{"compound": "MnSnO4", "space_group": "Cmmm", "method": "revPBE", "net magnetic moment μ [μ_B/atom]": 0.50}
{"compound": "Au3CdNiSe4", "space_group": "P-43m", "method": "DFT-PBE", "net magnetic moment μ [μ_B/atom]": 0.09}